α-cristobalite SiO2(101) with 4.9 single silanols per nm², reaction O-WCl4* + BEt3 → O-WEtCl3* + BEt2Cl (ligand swap with a co-reactant; following O-H* + WCl5 → O-WCl4* + HCl; the grafted W is bonded to one O and one OH of the surface), 1.63 nm² cell by RPBE//r2SCAN+rVV10 (remark: not checked against measurements; the reference surface relaxed to a lower form) => Ea from the adsorbed state 0.97 eV, ETS − E(separated reactants) 1.33 eV, energy barrier of the reverse surface reaction, from adsorbed products 0.72 eV, overall kinetic barrier for reaction and desorption (largest cumulative climb between any state and a later one) 1.33 eV